Calculated properties

- amorphous InGaZnO4 of low density (5.53 g/cm³), O atom (bonded to 1 In, 1 Ga and 2 Zn; 3.45 Å from the defect) at an O vacancy (charge 0; the missing O was bonded to 2 In and 1 Ga; nearest metals In at 1.9 Å, In at 2.0 Å, Ga at 2.9 Å, Zn at 3.9 Å and Zn at 4.0 Å): r²SCAN (remark: not checked against measurements; a learned potential made the glass; with the core hole its sign may differ) initial-state O 1s core-level binding energy shift relative to the O average in the defect-free film 0.13 eV, initial-state contribution to the O 1s binding energy shift, referenced to the same atom with no defect present -0.14 eV
- substrate-free film with 10 layers of cations cut parallel to (010) from a theta-phase Al₂O₃ crystal (C2/m), Miller indices referred to a 11.8 × 2.9 × 5.6 Å cell, clean surface: r2SCAN+rVV10 (remark: not checked against measurements) surface energy per unit area (mean of both faces) 2.27 J/m^2, energy relative to the bulk α (corundum, R-3c) phase 529.7 meV per cation, energy of the crystal that it was cut from relative to the bulk α (corundum, R-3c) phase 76.9 meV per cation, magnitude of the vacuum-level step across the film 0.00 eV
- gaseous Y(OMe)⁺, doublet, cation of: methoxoyttrium: ωB97X-D3(BJ) r(Y-O) 1.886 Å
- InP (110) surface, bare before adsorption, with 1.4 × 10¹⁴ F atoms/cm² adsorbed, reaction F(g) → F(surface), 1.47 nm² surface cell: r2SCAN+rVV10 (remark: this method missed its lab check on metals) ΔEr averaged over coverage from 0 to this value -3.98 eV
- Si(100)-(2×1):Cl with one Cl on each dimer atom, etch step (*Ge)(*Si)SiCl2 + Cl(g) → (*Si)SiCl3 + *Ge• (Cl• breaking the Si-Ge back bond, from the Si side; once the site has reacted with 1 Cl2; Ge in place of one of the site's Si neighbours), 1.18 nm² surface cell: r2SCAN+rVV10 (remark: includes the strain of a crowded layer) zero-point vibrational energy correction to the barrier from the adsorbed state 0.00 eV
- pristine m-HfO₂(001), ordered monolayer of the thiol C18H38S (R-SH → RS* + H*, R = octadecyl, H* on a surface anion), coverage 3.79 molecules nm⁻², 1 per surface cell: rev-vdW-DF2 (remark: this kind of calculation missed its lab check; such changes were mostly too negative) Φ_coated − Φ_uncoated (step in E_vac at zero band bending) -1.22 eV
- amorphous indium gallium zinc oxide (In:Ga:Zn = 5:1:3 in atomic ratio) with interstitial hydrogen, averaged over sites: DD-PBE0 (remark: a learned potential made the glass; not checked against measurements) lowest single-hop barrier for proton transfer to another O, charge +1 0.74 eV
- the aqueous conversion of [GaF(OH)(H2O)4]⁺ (octahedral, singlet) to [GaF(OH)(H2O)3]⁺ (trigonal bipyramidal, singlet), balanced by liquid water: PBE0-D3(BJ)/SMD//B3LYP-D4 with no outer waters (remark: not checked against measurements) standard ΔG at 25 °C 7.5 kJ mol⁻¹
- gaseous SnMe3Ph, name: trimethyl(phenyl)tin: B2GP-PLYP-D3(BJ)//ωB97X-D3(BJ) (remark: not checked against measurements) vertical IP 8.85 eV, AIE 8.41 eV
- monoclinic P21/c HfO₂ co-doped with Y (3.12%) and Nb (3.12%) on the cation sublattice, stress-free, Hf₃₀YNbO₆₄ SQS supercell, one configuration: GGA-PBEsol one third of the trace of the static dielectric tensor at fixed strain 18.7, minimum principal value of the static relative permittivity tensor at fixed strain 15.2, intermediate principal component of the static permittivity tensor (clamped) 19.4, largest eigenvalue of the static dielectric tensor at fixed strain 21.5
- wz-GaN with a cation-site B concentration of 8.33%, (0001) thin film under +1% biaxial strain, one quasirandom Ga₄₄B₄N₄₈ supercell, monodomain state: LDA (remark: not checked against measurements) elastic constant C11 368 GPa, elastic constant C12 126 GPa, elastic constant C13 100 GPa, elastic constant C33 406 GPa, elastic constant C44 105 GPa
- the gas-phase dissociative electron attachment e⁻ + Te(tBu)F → TeF + tBu⁻: ωB97M-V//ωB97X-D3(BJ) (remark: not checked against measurements) thermochemical onset at 0 K 2.23 eV
- Y₂CuGe₆ in Amm2, r2SCAN cell and atomic positions, with c > a > b: GGA-PBEsol mean Fermi velocity vF 7.31 ×10⁵ m/s
- GeAsSe in Pnna, interstitial P: G0W0 from r2SCAN + r2SCAN+rVV10 relaxation energies (remark: a lower state may be missing; not converged with the cell's size; not checked against measurements) (0/1-) defect level above the top of the valence band 1.15 eV
- free-standing (0001) film of 5 cation layers cut from layered hexagonal (P63/mmc) AlN, Miller indices referred to a 3.3 × 3.3 × 4.1 Å cell, clean surface: LDA on r2SCAN+rVV10 geometries (remark: not checked against measurements) surface energy per unit area (mean of both faces) 1.11 J/m^2, formation energy E_f with respect to bulk wurtzite (P63mc) 438.3 meV per cation, energy of the crystal that it was cut from relative to the bulk wurtzite (P63mc) phase 177.8 meV per cation, magnitude of the vacuum-level step across the film 0.00 eV
- single Cl-for-O substitution in amorphous-phase Ga₂O₃, O site, d(Ga–O) = 1.86, 1.86, 1.89 Å in the defect-free cell: HSE06 (relaxed in HSE06) (remark: a learned potential made the glass; not checked against measurements; one site in one model; may include the glass's own relaxation; includes a lasting rearrangement of the glass) (1+/1-) defect level below the bottom of the conduction band -0.02 eV